Computed values

Ta2WCN2 (Pm, no. 6) by DFT (r2SCAN) (remark: doubtful: it includes the strain energy of another functional's geometry) -> formation energy from the elements -0.77 eV atom⁻¹
MgZnO2 (Cm), -1.2% uniaxial strain along [010] by DFT (r2SCAN) -> distance from zinc to the furthest atom in its first coordination sphere 1.985 Å, avg. transverse strain εT 0.421 %
ScGeSbTe4 (F222, no. 22), I-4m2 order by DFT-LDA (remark: doubtful: it includes the strain energy of another functional's geometry) -> ΔE vs. F222 order 35.19 meV/atom
MgSnZn2O4 (P-42m), +1.6% uniaxial strain along [001] by MACE-MPA-0+D3(BJ) (machine-learned potential) -> atomic volume 13.7 Å3/atom
AgLiCu2Te2 (P-3m1, no. 164) by PET-OMAD-S (machine-learned potential) -> G_Hill 13.73 GPa, Young's modulus (Voigt–Reuss–Hill average) 38.22 GPa, single-crystal elastic constant C11 99.76 GPa, single-crystal elastic constant C12 42.00 GPa, single-crystal elastic constant C13 42.76 GPa, single-crystal elastic constant C33 79.87 GPa
AuZn2 (I4/mmm), +1.5% uniaxial strain along [110] by DFT (PBEsol) -> atomic volume 15.1 Å3/atom
Li3Te4TaO12 (P1, no. 1) by DFT (PBE) -> direction-averaged hole mass mh (harmonic mean) 2.622 m₀
cotunnite-type PbF2, +1% biaxial strain in the (010) plane, other dimensions held by DFT (PBEsol) (remark: doubtful) -> direction-averaged hole mass mh (harmonic mean) 1.693 m₀